{"formula": "hydrogen interstitial (H_i) in amorphous InGaZnO4", "case": "model 1 (168 atoms/cell), Fermi level at EC, reservoir ½H2", "xc": "r2SCAN", "remark": "a learned potential made the glass; not checked against measurements", "lowest defect formation energy over all sites, charge state +1 [eV]": -1.17, "formation energy at the most stable site in charge state -1 (hydride only at charge -1) [eV]": 0.71}